formula & space group & theory & result \\
\hline
TiAs$_2$O$_7$ & P2$_1$/c, monoclinic & r2SCAN & m$_e$* at 3° from a 1.6 m₀; effective electron mass in the b direction 6.9 m₀; electron effective mass at 3° from the normal to the ab plane 7.2 m₀ \\
Na$_2$DyBiSe$_4$ & P2/m, monoclinic & r2SCAN+rVV10 & effective electron mass in the b direction 0.18 m₀; electron m* (∥ a) 0.38 m₀; conduction-band effective mass normal to the (001) plane 0.87 m₀ \\
C10H12I8N2Te & C2/c & r2SCAN+rVV10 & electron effective mass along [101] 0.49 m₀; effective electron mass in the b direction 0.94 m₀; effective mass m$_n$* for electrons 12° away from [10$\bar{1}$] 26 m₀ \\
Sr$_2$PoBr$_2$ & P$\bar{3}$m1, trigonal & r2SCAN+rVV10 & in-plane electron effective mass m*$_{ab}$ 0.35 m₀; electron effective mass along c 0.42 m₀ \\
Mg2InWO6 & P1 & r2SCAN+U & effective mass of electrons at an angle of 4° to the normal of the (100) plane 0.95 m₀; electron effective mass along c 1.3 m₀; m$_e$* at 24° from the (010) plane normal 1.8 m₀ \\
Ba$_4$Bi$_2$O & P2$_1$/m, monoclinic & r2SCAN+rVV10 & effective electron mass in the b direction 0.20 m₀; effective mass of electrons at an angle of 6° to the normal of the (100) plane 0.25 m₀; electron effective mass at 6° from the c axis 0.58 m₀ \\
Rb$_2$CaSn$_2$Se$_4$ & C2/m, monoclinic & r2SCAN+rVV10 & effective electron mass in the b direction 0.16 m₀; electron effective mass at 8° from the normal to the ab plane 0.55 m₀; m$_e$* at 8° from a 1.8 m₀ \\
Mg3CdO4 & Pmn21 & r2SCAN & electron m* (∥ a) 0.34 m₀; electron effective mass along c 0.34 m₀; effective electron mass in the b direction 0.36 m₀ \\
C$_5$H$_3$ClCuNS & P2$_1$/c, monoclinic & r2SCAN+rVV10 & m$_e$* at 13° from a 2.7 m₀; effective electron mass in the b direction 2.9 m₀; electron effective mass at 13° from the normal to the ab plane 13 m₀ \\
BaUS$_3$ & Imma, orthorhombic & r2SCAN+rVV10 & electron effective mass along c 1.1 m₀; effective electron mass in the b direction 1.8 m₀; electron m* (∥ a) 5.0 m₀ \\
RbSb(CO$_3$)$_2$ & C2/c, monoclinic & r2SCAN & electron effective mass at 10° from the c axis 3.4 m₀; effective mass of electrons at an angle of 10° to the normal of the (100) plane 11 m₀; effective electron mass in the b direction 16 m₀ \\
C6H10N2S2 & C2/c & r2SCAN+rVV10 & effective electron mass in the b direction 3.1 m₀; effective mass m$_n$* for electrons 7° away from [10$\bar{1}$] 6.1 m₀; effective mass m$_n$* for electrons 8° away from [101] 26 m₀ \\
Rb$_2$PaF$_6$ & P4$_2$/mnm, tetragonal & r2SCAN & in-plane electron effective mass m*$_{ab}$ 0.65 m₀; electron effective mass along c 0.77 m₀ \\
Cs$_2$PbSn$_2$S$_4$ & C2/m, monoclinic & r2SCAN+rVV10 & effective mass of electrons at an angle of 6° to the normal of the (100) plane 0.31 m₀; effective electron mass in the b direction 0.84 m₀; electron effective mass at 6° from the c axis 1.3 m₀ \\
Mg$_2$ScUO$_6$ & R3, rhombohedral & r2SCAN+U & in-plane electron effective mass m*$_{ab}$ 11 m₀; electron effective mass along c 5.9 m₀ \\
MnGeN$_2$ & Pna2$_1$, orthorhombic & r2SCAN & electron effective mass along c 0.30 m₀; effective electron mass in the b direction 0.32 m₀; electron m* (∥ a) 0.35 m₀ \\
Li4MnCr3(PO4)4 & Pm & r2SCAN+U & effective electron mass in the b direction 1.1 m₀; electron effective mass at 3° from the normal to the ab plane 7.4 m₀; m$_e$* at 3° from a 49 m₀ \\
YPaN$_2$Se & I4mm, tetragonal & r2SCAN & in-plane electron effective mass m*$_{ab}$ 1.5 m₀; electron effective mass along c 2.5 m₀ \\
PdSnS$_3$ & C2/m, monoclinic & r2SCAN+rVV10 & effective electron mass in the b direction 0.32 m₀; electron effective mass at 6° from the normal to the ab plane 0.37 m₀; m$_e$* at 6° from a 1.4 m₀ \\
V$_3$OF$_{11}$ & P2$_1$, monoclinic & r2SCAN+U+rVV10 & effective electron mass in the b direction 16 m₀; m$_e$* at 2° from a 18 m₀ \\
S & P3121 & r2SCAN+rVV10 & in-plane electron effective mass m*$_{ab}$ 2.7 m₀; electron effective mass along c 0.76 m₀ \\
PbMnPa$_2$O$_8$ & Cmmm, orthorhombic & r2SCAN & electron effective mass along c 1.8 m₀; effective electron mass in the b direction 2.5 m₀; electron m* (∥ a) 2.6 m₀ \\
Ba$_6$Sb$_3$P & P2$_1$/c, monoclinic & r2SCAN+rVV10 & m$_e$* at 12° from a 0.29 m₀; effective electron mass in the b direction 0.35 m₀; electron effective mass at 12° from the normal to the ab plane 0.38 m₀ \\
MnPt$_3$O$_6$ & Cmmm, orthorhombic & r2SCAN+U & electron effective mass along c 1.6 m₀; electron m* (∥ a) 3.1 m₀; effective electron mass in the b direction 4.6 m₀ \\